Calculated properties

Crystal, Theory, Remark, Activation energy including any defect formation (along [001]) [eV]
P diffusion along the Σ5 (310)[001] symmetric tilt grain boundary in fcc Cu, r²SCAN, this method missed its lab check, 0.63